Computed values

With PBEsol, we obtain for GaBSb2 (space group R3m, #160) a ρ of 5.869 g/cm3, a mean distance to the closest neighbouring atom of 2.372 Å, a cell parameter a of 3.990 Å, a c-axis lattice parameter of 19.95 Å and an average distance from the Sb site to its first coordination shell of 2.421 Å.

Calculations on Co4InAlB4 (space group Cmmm, #65) with r²SCAN yield a ρ of 7.306 g/cm3, a mean distance to the closest neighbouring atom of 2.001 Å, a cell parameter a of 2.979 Å, a unit-cell parameter b of 11.30 Å, a c-axis lattice parameter of 5.681 Å and an average Co-site bond length (6 nearest neighbors) of 2.122 Å.

Calculations on LiSc (space group P4/nmm) (P4/nmm order with 50% unlike pairs) with PBEsol yield a ρ of 2.075 g/cm3, a mean distance to the closest neighbouring atom of 2.922 Å, a cell parameter a of 3.356 Å and a c-axis lattice parameter of 14.75 Å.

Calculations on Sc3Y2AlN6 (space group C2/m, #12) with PBEsol yield a ρ of 4.964 g/cm3, a mean distance to the closest neighbouring atom of 2.215 Å, a cell parameter a of 10.62 Å, a unit-cell parameter b of 3.200 Å, a c-axis lattice parameter of 9.239 Å and an interaxial angle β in the conventional cell of 115.5 °.

With PBE, we obtain for Fe7Mn (space group Cmmm, #65) a ρ of 8.192 g/cm3, a mean distance to the closest neighbouring atom of 2.442 Å, a cell parameter a of 2.818 Å, a unit-cell parameter b of 3.993 Å, a c-axis lattice parameter of 16.06 Å and an average Mn-site bond length (8 nearest neighbors) of 2.441 Å.

Calculations on Cd (space group Fm-3m, #225) with PBE yield a ρ of 8.258 g/cm3. Experimentally, Cd (hcp, P63/mmc) has a density of 8.64 g/cm³ (293 K).

With PBEsol, we obtain for InAl2N3 (space group I-4m2, #119) a ρ of 4.872 g/cm3, a mean distance to the closest neighbouring atom of 1.947 Å, a cell parameter a of 3.233 Å, a c-axis lattice parameter of 13.74 Å and an average In-site bond length (4 nearest neighbors) of 2.131 Å.

Calculations on Hf2TaNbC4 (space group Cmmm) with PBEsol yield a ρ of 12.22 g/cm3 and a mean distance to the closest neighbouring atom of 2.251 Å.